Simulation summary

the reactant complex of the gas-phase ligand exchange RhCl3 + SiH2Cl2 → RhHCl2 + SiHCl3, singlet / ωB97X-D3(BJ) / Rh···Si separation in the additional bonding contact between the reactants: 2.43 Å / Rh-Si MBO (additional reactant–reactant bond): 0.47 / Rh···Cl separation in the additional bonding contact between the reactants: 2.54 Å / Rh-Cl MBO (additional reactant–reactant bond): 0.35 / Hirshfeld charge of the first reactant fragment: -0.22 e
single Pb atom on a suspended 1T-PtSe2 monolayer containing a single Pt vacancy, adsorbed from above, 47-atom sheet supercell / HSE06+rVV10 on r2SCAN+rVV10 geometries / HOMO energy relative to the vacuum level on the atom's side: -5.36 eV / lowest unoccupied level relative to vacuum on the atom side: -4.19 eV
4H-silicon carbide, silicon-site vanadium next to carbon-site fluorine, 4H polytype, charge -1, spin 3/2, on the hexagonal site of Si and the quasi-cubic site of C, about Cs symmetry, nucleus: C with 4 Si at 1.88 to 1.93 Å, 3.45 Å from the atom with the most spin, mean of 2 alike / HSE06 hybrid DFT / carbon-13 contact hyperfine coupling: 12.0 MHz / anisotropic ¹³C HFC A_aniso (A∥ = A_iso + 2A_aniso): 1.48 MHz / Voronoi spin population of the atom: 0.046 electrons / s-projected spin magnetization within the atom's PAW sphere: 0.005 electrons / p-orbital spin population in the atom's PAW sphere: 0.018 electrons
short-circuited Ir/o-Hf0.5Zr0.5O2/Ir heterostructure (polar Pca2_1 phase, all layers (111)-oriented), 6 cation planes thick, ordered alloy, fcc Ir strained to fit the film, abrupt single-domain model, polarization counted from cubic fluorite, with 1/2 F added for each outermost cation at its top interface, at the bottom electrode / LDA on r2SCAN+rVV10 geometries (remark: the same calculation in r2SCAN+rVV10 missed its lab check; includes any change in the interface's bonding) / n-type Schottky barrier for P away from the electrode relative to P toward it: -0.11 eV
alpha-Al2O3 (space group R-3c), C on Al's site next to Ca on Al's site, charge -1, spin 1/2, about C1 symmetry, nucleus: O with 1 C at 1.34 Å, 2 Al at 1.89 to 2.10 Å and 1 Ca at 2.11 Å, 1.34 Å from the atom with the most spin / r2SCAN on HSE06 geometries / ¹⁷O nuclear quadrupole coupling e²Qq/h: -8.82 MHz / Voronoi spin population of the atom: 0.067 electrons
NbAl3 (space group I4/mmm), S trapped at a vacancy of Al, the lowest of the inequivalent Al sites / r2SCAN+rVV10 on rescaled r2SCAN geometries (remark: not checked against measurements) / log₁₀ cv for 50% S trapping at 100 °C (cv in vacancies per host atom): -63.1 / log₁₀ cv for 50% S trapping at 400 °C (cv in vacancies per host atom): -35.5 / log₁₀ cv for 50% S trapping at 800 °C (cv in vacancies per host atom): -22.7
magnesium oxide (210) (space group Fm-3m), slab thickness 15.9 Å, stepped cleavage surface, lateral cell dimensions 4.20 × 9.38 Å, Mg at depth 0.10 Å from the uppermost atom / r2SCAN meta-GGA / QTAIM atomic charge: 1.67 e / closest Mg-O contact: 1.987 Å
zirconium disilicide (space group Cmcm), gallium diffusion by exchange with a vacancy, on Si's site, paired with a Si vacancy, axes c < a < b / r2SCAN meta-GGA (remark: not checked against measurements) / vacancy–solute binding energy, positive for attraction: -0.09 eV